Simulation summary

Crystal & Space group & System & Functional & Result \\
\hline
Ca16Bi12Sc15TaS20 & R3m & (01-18) surface & r2SCAN+rVV10 & surface formation energy 0.63 J/m² \\
CuVO₄ & C2/c & - & r2SCAN+U & crystal density 3.98 g/cm^3; energy relative to competing phases 88 meV atom⁻¹ \\
CoGeSb & P2₁/c & (100) slab, slab: large & learned potential, on a structure that it relaxed and DFT didn't & hydrogen adsorption energy predicted by a machine-learning interatomic potential on a structure optimised by the potential rather than by DFT -0.21 eV; sulfur adsorption energy predicted by a machine-learning interatomic potential on a structure optimised by the potential rather than by DFT -0.92 eV; ΔE_H* − ΔE_S* (ML potential, geometry relaxed by the same potential and not by DFT) 0.71 eV \\
KBaPdTaO₆ & P6₃mc & (10-10) slab & r2SCAN+rVV10 & surface formation energy 1.40 J/m² \\
Mg6Cd2S7Cl2 & Immm & - & r2SCAN+rVV10 & cell volume per atom 19.0 Å³/atom \\
Sn2Ta3HS6 & P63/mcm & - & r2SCAN+rVV10 & net magnetization 0.00 μB/atom \\
Zr₄AgHg₃ & I4/mmm & neutral Hg-site vacancy, under mercury-rich conditions & DFT-r2SCAN & formation energy E_f 2.07 eV \\
NiZn₄ & Im-3m & - & DFT-r2SCAN & cell volume per atom 16.3 Å³/atom \\
Fe₂(TeO₃)₃ & Pnma & - & DFT-r2SCAN & cell volume per atom 13.2 Å³/atom \\
Cs₂NiAl₄Si₂ & Ccce & - & r2SCAN+rVV10 & cell volume per atom 23.6 Å³/atom \\
Ga2SbSe2 & R-3m & - & r2SCAN+D4 & net magnetization 0.00 μB/atom \\
Cs₄Mo₄(TeO₄)(SO₄)₇ & P3 & - & r2SCAN+U & crystal density 3.76 g/cm^3; energy relative to competing phases 41 meV atom⁻¹ \\